Computed values

compound & system & method & remark & result \\
\hline
a-Si₃N₄ surface bearing 4.3 NH₂ groups and 4.3 NH groups per nm² & reaction Ru(tmm)(CO)3 → Ru(tmm)(CO)2* + CO (Ru(tmm)(CO)3 = tricarbonyl(trimethylenemethane)ruthenium) at a full inhibitor layer of pinacolborane (bound by HBpin + H* → BC6H12O2* + H2; 1.7 per nm²), less one molecule per cell,, 1.16 nm² periodic slab, gas held at 10 Pa & transition-state theory on r²SCAN+rVV10 & not checked against measurements; an unconfirmed saddle; its edge-sharing tetrahedra may be unusually reactive; one patch of a glass that a learned potential made; the slab has a lower form; with estimated vibrations & log10 of the net rate per site in s⁻¹, ignoring competing reactions (150 °C) -11.7; log10 of the net rate per site in s⁻¹, ignoring competing reactions (250 °C) -9.5; log10 of the net rate per site in s⁻¹, ignoring competing reactions (350 °C) -7.9 \\
bare Ru(0001) & reaction [C4H12O3Si]* + Ru(tmm)(CO)3 → [C4H12O3Si]Ru(tmm)(CO)2* + CO (Ru(tmm)(CO)3 = tricarbonyl(trimethylenemethane)ruthenium) at a full inhibitor layer of butyltrihydroxysilane (bound by Si(nBu)(OH)3 → SiC4H11O3* + ½ H2; 5.1 per nm²), 1.57 nm² cell & optB88-vdW//r²SCAN+rVV10 & not checked against measurements; from a constrained structure, not a true saddle & transition-state energy (relative to the separated reactants) 4.25 eV; activation barrier (from the adsorbed state) 4.79 eV \\
amorphous HfO₂ film surface with an areal OH density of 6.7/nm² & reaction C4H11O3Si* + H2O → Si(nBu)(OH)3 + OH* at a full inhibitor layer of butyltrihydroxysilane (bound by Si(nBu)(OH)3 + OH* → SiC4H11O3* + H2O; 4.2 per nm²), 1.19 nm² periodic slab, gas held at 10 Pa & transition-state theory on r²SCAN+rVV10 & this method missed its lab check on layers' densities and losses; a higher saddle may lie on the way; a lower path may exist; one patch of a glass that a learned potential made; the loss may only thin the layer; the reference surface relaxed to a lower form & log10 of the net rate per site in s⁻¹, ignoring competing reactions (150 °C) -5.7; log10 of the net rate per site in s⁻¹, ignoring competing reactions (250 °C) -2.7; log10 of the net rate per site in s⁻¹, ignoring competing reactions (350 °C) -1.3; log10 of the net rate per site in s⁻¹, ignoring competing reactions (450 °C) -1.0 \\
bare tungsten(110) & reaction HfCp(OMe)3 → Hf(C5H5)(OMe)2* + OMe* (HfCp(OMe)3 = (cyclopentadienyl)trimethoxohafnium) at a full inhibitor layer of aniline (bound by aniline → C6H6N* + ½ H2; 2.7 per nm²), 1.48 nm² periodic slab model & r²SCAN+rVV10 & not checked against measurements; from a constrained structure, not a true saddle & transition-state energy (relative to the separated reactants) 2.15 eV; activation barrier (from the adsorbed state) 3.06 eV; shift of the transition-state energy by the inhibitor (inhibited less uninhibited surface, each at its best site) 5.46 eV \\
bare copper(100) & reaction HfCl4 → HfCl3* + Cl* at a full inhibitor layer of (dimethylamino)trimethylsilane (bound by SiMe3(NMe2) → SiC5H14N* + ½ H2; 2.0 per nm²), 1.01 nm² periodic slab, gas held at 10 Pa & transition-state theory on r²SCAN+rVV10 & not checked against measurements; from a constrained structure, not a true saddle; the inhibitors move aside, over an unknown barrier; the top may be a constrained point on the way into the layer; with estimated vibrations & log10 of the forward rate per site in s⁻¹, ignoring the reverse reaction (250 °C) 0.9 \\
a-Al₂O₃ with 7.2 F/nm² & reaction F* + MoCl5 → Cl* + MoFCl4, 1.11 nm² periodic slab, gas held at 10 Pa & transition-state theory on optB88-vdW//r²SCAN+rVV10 & not checked against measurements; one patch of a glass that a learned potential made; other bonds change too; the slab has a lower form; with estimated vibrations & Arrhenius activation energy of desorption of the gaseous product (250 °C) 2.55 eV; log10 of the rate constant of desorption of the gaseous product in s⁻¹ (250 °C) -7.5 \\
amorphous WO3 with 4.1 OH per nm² (a model of tungsten's native oxide) & reaction O-H* + MoO2Cl2 → O-MoO2Cl* + HCl at a full inhibitor layer of butylphosphonic acid (bound by BuPO3H2 + OH* → PC4H10O3* + H2O; 1.4 per nm²), 1.46 nm² cell, gas at 10 Pa & transition-state theory on optB88-vdW//r²SCAN+rVV10 & not checked against measurements; an unconfirmed saddle; one patch of a glass that a learned potential made; with estimated vibrations & Arrhenius activation energy of the reaction from the adsorbed state (400 °C) 0.42 eV; log10 of the rate constant of the reaction from the adsorbed state in s⁻¹ (400 °C) 10.1; log10 of the reverse rate constant in s⁻¹ (400 °C) 10.8; log10 of the reaction probability per collision (400 °C) -2.7 \\
Ge(100)-(2×1), with one H on each dimer atom & reaction Ge-H* + MoF6 → Ge-F* + MoHF5, 1.28 nm² cell, gas at 10 Pa & transition-state theory on rev-vdW-DF2//r²SCAN+rVV10 & this method missed its lab check on sticking probabilities; a higher saddle may lie on the way; an electron probably moves on adsorption; the path was followed in a higher electronic state & log10 of the net rate per site in s⁻¹, ignoring competing reactions (150 °C) -5.7; log10 of the net rate per site in s⁻¹, ignoring competing reactions (250 °C) -4.3; log10 of the net rate per site in s⁻¹, ignoring competing reactions (350 °C) -3.5; log10 of the net rate per site in s⁻¹, ignoring competing reactions (450 °C) -2.9 \\
AlN(0001), with NH2 on three in four of the top Al atoms and NH3 on the rest, carrying the product of Mo(cht)(CO)3 → Mo(cht)(CO)2* + CO & reaction Mo(cht)(CO)2* + H2 → MoH(CO)2(cht·H)* (and then MoC9H10O2 leaves to the gas), 1.00 nm² periodic slab, gas held at 10 Pa & transition-state theory on optB88-vdW//r²SCAN+rVV10 & not checked against measurements; the polar slab has an unscreened field & log10 of the rate constant of the reaction from the adsorbed state in s⁻¹ (250 °C) -3.3 \\
hydroxylated wurtzite ZnO(0001) (5.6 bridging OH/nm²) & bis(ethylcyclopentadienyl)ruthenium adsorbed, 1.08 nm² periodic slab model & transition-state theory on rev-vdW-DF2//r²SCAN+rVV10 & not checked against measurements; the polar slab has an unscreened field & Arrhenius activation energy of molecular desorption (250 °C) 0.76 eV; log10 of the rate constant of molecular desorption in s⁻¹ (150 °C) 8.7; log10 of the rate constant of molecular desorption in s⁻¹ (250 °C) 10.4; log10 of the rate constant of molecular desorption in s⁻¹ (350 °C) 11.6; log10 of the rate constant of molecular desorption in s⁻¹ (450 °C) 12.4 \\
methylated amorphous SiO2 (a model of SiOCH), with 2.8 Si-CH3 and 1.4 OH per nm², carrying the product of O-H* + Mo(C6H6)2 → O-Mo(C6H6)(C6H6·H)* & reaction Mo(C6H6)(C6H6·H)* + H2 → Mo(C6H6·H)(H2)* + C6H6 (with the co-reactant's H-H bond parted), 1.45 nm² periodic slab model & rev-vdW-DF2//r²SCAN+rVV10 & not checked against measurements; a lower path may exist; one patch of a glass that a learned potential made; the slab may have a lower form & activation barrier (from the adsorbed state) 0.80 eV; transition-state energy (relative to the separated reactants) 0.73 eV \\
bare TiN(100) & reaction MoO2(acac)2 → C10H13MoO6* + H* (by C-H scission, with the H going to the surface's N; MoO2(acac)2 = bis(acetylacetonato)dioxomolybdenum), 1.78 nm² cell & optB88-vdW//r²SCAN+rVV10 & r2SCAN+rVV10 missed its lab check on barriers; crowded by its periodic images; the adsorbed molecule has a nearly broken bond & activation barrier (from the adsorbed state) 1.18 eV \\